| Formula | Space group | Theory | Result |
|---|---|---|---|
| La2HgC2 | C2/c, #15 | DFT-r2SCAN | interband part of Im ε(ω) at a photon energy of 3 eV 3.9; interband part of Im ε(ω) at a photon energy of 5 eV 6.1 |
| Ag5Ga4 | Immm | DFT-r2SCAN | interband part of Im ε(ω) at a photon energy of 0.5 eV 98; interband part of Im ε(ω) at a photon energy of 0.75 eV 81; interband part of Im ε(ω) at a photon energy of 1 eV 68; interband part of Im ε(ω) at a photon energy of 1.25 eV 52; interband part of Im ε(ω) at a photon energy of 1.5 eV 36; interband part of Im ε(ω) at a photon energy of 2 eV 19 |
| CsGe3TaO9 | P-6c2, #188 | DFT-r2SCAN | Ge–O nearest-neighbor distance 1.73 Å; Ta–O nearest-neighbor distance 1.97 Å; Cs–O nearest-neighbor distance 3.10 Å |
| β-Al2TiO5 | Cmcm | DFT-r2SCAN | r²SCAN bandgap excluding SOC 3.47 eV |
| Na10SrSn12 | I-43m, #217 | DFT-HSE06 | calculated smallest direct gap 1.04 eV; calculated electronic band gap Eg with SOC included 1.00 eV; calculated direct gap Eg,dir with spin-orbit coupling included 1.03 eV |
| TlPu2O6 | P-31m | DFT-HSE06 | calculated band gap Eg 1.44 eV |
| BaAlBi2 | P4/nmm, #129 | r2SCAN+rVV10 | perceptual lightness L* 68; CIELAB a* (+ red, − green) -3; CIELAB b* (+ yellow, − blue) -3; colour coordinate C* (CIELAB) 4 |
| Li4PdSbO6 | C2 | r2SCAN shifted to the HSE06 gap | refractive index extrapolated to infinite wavelength 2.08; optical dielectric constant 4.32; n(589 nm) 2.25; double refraction at long wavelengths 0.162; birefringence at a wavelength of 589 nm 0.245; direct-transition absorption onset at α = 1 × 10⁴ cm⁻¹ 2.16 eV |
| CeSc3Ru3 | R3m, #160 | DFT-r2SCAN | reflectance at 450 nm 53 %; reflectance at 550 nm 54 %; reflectance at 633 nm 55 %; reflectance at 650 nm 55 % |
| RuRh2Ga3 | P-3m1, #164 | DFT-r2SCAN | perceptual lightness L* 74; CIELAB a* (+ red, − green) 0.00; CIELAB b* (+ yellow, − blue) 0.00; colour coordinate C* (CIELAB) 0.00 |
| K2MoBr5Cl | C2, #5 | r2SCAN+U+rVV10 | ΔEf -1.34 eV/atom |
| LiCa2PuTe4 | P2/m, #10 | r2SCAN+rVV10 | CBM effective mass 8.80 m₀ |